Simulation summary

Crystal & Space group & Theory & Remark & ΔH_f [eV per atom] \\
\hline
tetragonal Ag8Ni & I4/mmm, No. 139 & HSE06 & doubtful: it includes the strain energy of another functional's geometry & 0.1 \\
orthorhombic Cu5PtSc6 & Cmmm, No. 65 & WC & doubtful: it includes the strain energy of another functional's geometry & -0.4 \\
monoclinic GaAlAg4B2S8 & C2, No. 5 & TM & doubtful: it includes the strain energy of another functional's geometry & -0.4 \\
monoclinic GaAl4B5P8As2 & Cm, No. 8 & r2SCAN & - & -0.2 \\
orthorhombic Cu3NiPt & Imm2, No. 44 & r2SCAN & - & 0.0 \\
orthorhombic Al8Ru3CoTa2Ti2 & Fmm2, No. 42 & PET-OMat-S (machine-learned potential) & - & -0.4 \\
rhombohedral ScCsS2 & R3m, No. 160 & HSE06 & - & -1.9 \\
monoclinic Nb2TiC2 & C2/c, No. 15 & HSE06 & doubtful: it includes the strain energy of another functional's geometry & -0.8 \\
monoclinic MoWSSe3 & P21/m, No. 11 & r2SCAN+D3(BJ)-ATM & - & -0.8 \\
orthorhombic CoNbTa & Fmmm, No. 69 & PBEsol & - & -0.2 \\
orthorhombic Sn2AgSe3 & Immm, No. 71 & r2SCAN-L & doubtful: it includes the strain energy of another functional's geometry & -0.3 \\
tetragonal ordered In0.4Al0.6Sb & I-4m2, No. 119 & PET-MAD-S 1.6 (machine-learned potential) & - & -0.2 \\
Lu3NiPd2Pb3 & P-6 & HSE06 & - & -0.7 \\
perovskite IrSrO3 & - & MS1 & doubtful: it includes the strain energy of another functional's geometry & -1.6 \\
triclinic Ni2Pt3Pd3Co4 & P1, No. 1 & HSE06 & doubtful: it includes the strain energy of another functional's geometry & -0.3 \\
monoclinic SnMgGeO3 & Cm, No. 8 & LDA & - & -1.9 \\
hexagonal SnTiScN & P63mc, No. 186 & r2SCAN & - & -1.3 \\
rhombohedral BiAu3Ca4 & R-3m, No. 166 & HSE06 & - & -0.8 \\
trigonal Mg6Ca3SbP2As3 & P31m, No. 157 & LDA & doubtful: it includes the strain energy of another functional's geometry & -0.9 \\
hexagonal In4Ir2Y3 & P-6, No. 174 & optB88-vdW & - & -0.7 \\
monoclinic VNbTaO6 & Cm, No. 8 & r2SCAN & - & -2.8 \\
tetragonal Ag2Pt3 & I4/mmm, No. 139 & LDA & doubtful: it includes the strain energy of another functional's geometry & 0.0 \\
trigonal In5AgNi2Pd2 & P3m1, No. 156 & HSE06 & doubtful: it includes the strain energy of another functional's geometry & -0.4 \\
orthorhombic WNbSe4 & Pmma, No. 51 & PET-OMat-S (machine-learned potential) & doubtful: it includes the strain energy of another functional's geometry & -0.7 \\